First-principles data

Formula  Case  Theory  Remark  Parent bulk phase energy with the monoclinic (P21/c) bulk set to zero [meV per cation]
free-standing ZrO2 slab (parent phase: polar orthorhombic Pca21, orientation: (001), cation layers: 6)  polar axis [001], 2 HF added to each side of the 27 Å² surface cell, positive and negative refer to the as-cut polarization  one-shot HSE06 on r2SCAN+rVV10 orbitals and geometries  not checked against measurements  62.4
a free-standing (011) film of 8 cation layers cut from polar orthorhombic (Pca21) Hf0.5Zr0.5O2  polar axis c, Hf and Zr in alternate planes, with 2 H2O taken up on each face per 37 Å² cell  PBEsol on r2SCAN+rVV10 geometries  not checked against measurements  55.2
substrate-free HfO2 film 6 cation layers thick, cut parallel to the (110) plane of the tetragonal P42/nmc crystal  hkl in the 3.6 × 3.6 × 5.2 Å cell setting, 1 HF/26 Å² adsorbed on each face  LDA on r2SCAN+rVV10 geometries  not checked against measurements  114.6